Simulation summary

monoclinic Eu₂FeSbO₆ (No. 12)
functional: r2SCAN+U
Vzz(Fe): 16.6 ×10²¹ V/m²
EFG asymmetry parameter η at the Fe site: 0.00
Vzz(Sb): 2.28 ×10²¹ V/m²
EFG asymmetry parameter η at the Sb site: 0.82
magnitude of the Sb quadrupole coupling constant: 29.9 MHz
max. NQR freq. (Sb): 8.16 MHz

La4RhPd (P4/mcc)
functional: r2SCAN meta-GGA
Vzz(Pd): -2.97 ×10²¹ V/m²
EFG asymmetry parameter η at the Pd site: 0.00
magnitude of the Pd quadrupole coupling constant: 47.4 MHz
max. NQR freq. (Pd): 14.2 MHz